Computed values

crystal & symmetry & case & theory & remark & result & observed \\
\hline
ordered Mo$_{0.75}$W$_{0.25}$Te$_2$ & Imm2 & +0.75% equibiaxial strain in (010) & rev-vdW-DF2 & doubtful & mean electron mass 0.50 m_e & - \\
V$_4$MoIr$_5$ & P4/mmm & - & optB88-vdW & - & density of states within about 0.2 eV of the Fermi level 1.025 states/eV per atom & - \\
YB$_6$ & Pm$\bar{3}$m & +1% axial strain in the [111] direction & DFT (r2SCAN) & - & calculated band gap 0.00 eV & - \\
Nb3CrC3 & R3m & - & PET-MAD-S 1.6 (machine-learned potential) & - & volume 11.6 Å³/atom & - \\
Ca$_2$Zn$_7$Al & P$\bar{4}$m2 & in the Sr$_2$Zn$_7$Al lattice & PBEsol+SOC & - & density of states within about 0.2 eV of the Fermi level 0.460 states/eV per atom & - \\
Co$_3$CuAl$_2$ & P3m1 & at p = 4.5 GPa & DFT-PBEsol & - & density of states within about 0.2 eV of the Fermi level 0.959 states/eV per atom; spin polarisation near the Fermi level -46.98 %; largest spin moment on one atom 1.315 μB & - \\
NaAg2AlF6 & Fm-3m & - & PET-OMat-S (machine-learned potential) & - & volume 13.1 Å³/atom & - \\
Nb2Ru3Sn2 & R3m & +0.75% shear strain between [1-100] and [11-20] & DFT-PBEsol & doubtful: the gap is so narrow that the bands may be crossed or inverted & calculated smallest direct gap 0.603 eV & - \\
PuIr$_2$Si$_2$ & P4/nmm & +0.75% axial strain in the [110] direction & DFT (r2SCAN) & not the ground state & density of states within about 0.2 eV of the Fermi level 0.731 states/eV per atom; spin polarisation near the Fermi level 33.81 %; largest spin moment on one atom 4.833 μB; energy relative to the unstrained cell 0.600 meV/atom; uniaxial stress, positive in tension 1.431 GPa & - \\
MoP$_2$ & C2/m & +1.2% axial strain in the [001] direction & r2SCAN+SOC & - & density of states within about 0.2 eV of the Fermi level 0.205 states/eV per atom; energy relative to the unstrained cell 1.987 meV/atom; uniaxial stress, positive in tension 3.905 GPa & - \\
W$_3$In & P4/mmm & - & HISS & doubtful & mean Fermi velocity 5.257 10⁵ m/s & - \\
YRu & P6$_3$/mmc & - & DFT-PBEsol & - & bulk modulus 108 GPa & - \\
C$_4$H$_4$N$_8$ & P2$_1$/c & at p = 4 GPa & HISS & - & calculated smallest direct gap 3.613 eV & - \\
RuCu$_4$Au$_4$ & I4/mmm & - & DFT-PBEsol & - & lowest optical phonon at the zone centre (negative if imaginary) 34.56 cm⁻¹ & - \\
C6H22Br4N2Sn & P-1 & at 1 GPa & DFT (r2SCAN) & - & hole mass (harmonic mean over directions) 2.524 m_e & - \\
BaCF & C2/m & - & HSE03 & - & calculated smallest direct gap 4.484 eV & - \\
Ni$_2$AuCuSn$_4$ & P312 & - & r2SCAN+rVV10 & - & density of states within about 0.4 eV of the Fermi level 0.401 states/eV per atom; energy relative to the P-3m1 order 10.15 meV/atom & - \\
Ca$_8$Cu & Fm$\bar{3}$m & - & DFT (LDA) & doubtful: it includes the strain energy of another functional's geometry & energy of formation 0.03 eV/atom & - \\
TiSn$_2$O$_6$ & P312 & - & MN15 & - & calculated band gap 6.04 eV & - \\
GdCu$_2$ & Imma & +1.5% equibiaxial strain in (001) & DFT-PBEsol & - & longest distance from Cu to its first shell of neighbours 3.141 Å; strain normal to the (001) plane -1.652 % & - \\
Zr$_6$Co$_4$AgAu & I4/mmm & -0.5% axial strain in the [001] direction & PET-MAD-S 1.6 (machine-learned potential) & - & volume 17.2 Å³/atom & - \\
K3CrO4 & I-42m & - & DFT-PBEsol & - & lattice constant a 6.469 Å; lattice constant c 6.942 Å; density 2.667 g/cm³; mean distance to the nearest neighbour 2.069 Å & a = 5.91, c = 8.11 Å (β, powder, X-ray diffraction) \\
Hf$_3$Co$_2$Ni$_3$ & P$\bar{6}$2m & - & SevenNet-0 (machine-learned potential) & doubtful: it relaxed to a cell whose proportions differ from the given one's by over 8% & bulk modulus 165 GPa & - \\
ordered Mg$_{0.5}$Cd$_{0.5}$S & P3m1 & in the MgZnS$_2$ lattice & rMS-RPBEl & - & mean electron mass 0.23 m_e & - \\
MgLa$_2$HfO$_6$ & R$\bar{3}$ & - & r2SCAN0 & - & calculated band gap 7.50 eV & - \\
ZnAl$_2$GeN$_4$ & I$\bar{4}$2m & - & DFT (LDA) & - & calculated band gap 3.07 eV & - \\
K$_2$SnHfSe$_4$ & Cmmm & P2/m atomic arrangement with 62% mixed pairs & B1WC & - & calculated band gap 1.18 eV & - \\
Ge$_2$Bi$_2$Se$_5$ & - & two-dimensional crystal, biaxial strain ε$_∥$ = -0.5% & TPSS & - & energy relative to the unstrained cell 0.392 meV/atom; mean in-plane stress, positive in tension -0.767 N/m & - \\
ScPO$_4$ & P6$_2$22 & in the AlPO$_4$ lattice & TASK & - & mean electron mass 2.00 m_e & - \\
ordered Cs$_{1.5}$K$_{0.5}$AgP & Pm & - & DFT (LDA) & - & hole mass (harmonic mean over directions) 1.638 m_e & - \\
TiBr$_2$Cl & Amm2 & (100) in-plane biaxial strain of +1%, no out-of-plane cell relaxation & HSE06+D3 & - & calculated band gap 1.71 eV & - \\
Mg$_2$PbZnTe$_4$ & Pm & - & DD-r2SCANH & - & calculated smallest direct gap 2.351 eV; median energy of the optical transitions 4.973 eV & - \\